- vitreous In2O3, reaction In-O + HF → In-F + H-O of one molecule with one In-O bond, at one 2.3 Å bond picked as typical, with the attacked In bonded to 7 O, and the leaving O to 4 In at angles of 99°, 107° and 121° to the bond, in the product: r2SCAN+rVV10 (remark: a learned potential made the glass; other bonds change too; the molecule falls apart with no barrier) r(In_attacked–O_leaving) 3.70 angstrom, interatomic distance from the attacked In center to the F of the reacting molecule 2.19 angstrom, distance of the transferred hydrogen atom from the molecule's fluorine atom 1.90 angstrom, distance between the leaving O and the transferred H 0.98 angstrom
- vitreous InGaZnO4, reaction In-O + H2O → In-OH + H-O of one molecule with one In-O bond, at one 2.09 Å bond picked as typical, with the attacked In bonded to 5 O, and the leaving O to 1 Ga, 1 Zn and 1 In at angles of 102° and 137° to the bond, in the product: r2SCAN+rVV10 (remark: a learned potential made the glass; other bonds change too; the attacked bond doesn't fully break; the search may have missed a lower form) r(In_attacked–O_leaving) 2.54 angstrom, interatomic distance from the attacked In center to the O of the reacting molecule 2.25 angstrom, distance of the transferred hydrogen atom from the molecule's oxygen atom 1.53 angstrom, distance between the leaving O and the transferred H 0.99 angstrom